{"compound": "Si2N2O in non-crystalline form", "system": "reaction Si-N + H2O → Si-OH + H-N of one molecule with one Si-N bond, molecule still intact beside one typical 1.75 Å bond, original first shell of the target Si: 4 N, of the leaving N: 3 Si at 109° and 121° to the bond", "method": "r2SCAN+rVV10", "remark": "a learned potential made the glass", "net charge on the attacked Si by Bader partitioning [e]": 3.07, "partial charge (Bader) on the leaving N [e]": -2.27, "QTAIM charge of the molecule's O atom [e]": -1.28, "net atomic charge of the transferred H from Bader analysis [e]": 0.61}
{"compound": "CCHNCC on Ni(111)", "method": "rev-vdW-DF2", "q_Bader(ads) [e]": -0.92, "ΔΦ_ads at an area of 0.85 nm² per adsorbate [eV]": -0.06, "ω_max of the adsorbate (harmonic) [cm⁻¹]": 3065}